compound & symmetry & method & result \\
\hline
ordered Ge$_{2.5}$Si$_{0.5}$N$_{4}$ & #216 & PET-OMat-S (machine-learned potential) & modulus of rigidity (Hill average) 171.8 GPa; VRH-averaged elastic modulus E 409.2 GPa; elastic constant C$_{11}$ 378.4 GPa; elastic constant C$_{12}$ 141.7 GPa; elastic constant C$_{44}$ 220.5 GPa; isotropic Poisson ratio (VRH) 0.191 \\
HfSe2 & Pa-3 & CHGNet 0.3.0+D3(BJ) (machine-learned potential) & modulus of rigidity (Hill average) 26.01 GPa; VRH-averaged elastic modulus E 73.23 GPa; ΔE vs. 1T structure 115.1 meV atom⁻¹; isotropic Poisson ratio (VRH) 0.408; longitudinal wave speed c$_{L}$ in a polycrystal 4.572 km s⁻¹; S-wave velocity of the polycrystalline material 1.804 km s⁻¹ \\
InAlAsSb & #25 & DFT (PBEsol) & modulus of rigidity (Hill average) 27.35 GPa; VRH-averaged elastic modulus E 70.33 GPa; isotropic Poisson ratio (VRH) 0.286; hardness (Vickers, empirical estimate) 4.130 GPa; longitudinal wave speed c$_{L}$ in a polycrystal 4.301 km s⁻¹ \\
Li2NbBiO6 & R3 & SevenNet-l3i5 (machine-learned potential) & modulus of rigidity (Hill average) 19.20 GPa; VRH-averaged elastic modulus E 52.62 GPa; elastic constant C$_{11}$ 155.9 GPa; elastic constant C$_{12}$ 84.94 GPa; elastic constant C$_{13}$ 20.74 GPa; elastic constant C$_{33}$ 92.42 GPa \\